Computed values

An ordered monolayer of the phosphonic acid C10H6F17O3P (R-PO(OH)2 → RPO3H* + ½ H2, R = 1H,1H,2H,2H-perfluorodecyl) on adsorbate-free Cu(100) surface (molecules packed at 2.63 per nm², 1 to a cell) was studied in optB88-vdW on rev-vdW-DF2 geometries (remark: not checked against measurements), where its average reaction energy per adsorbate (uncoated surface and gas as reference, negative = favourable) equals -2.81 eV.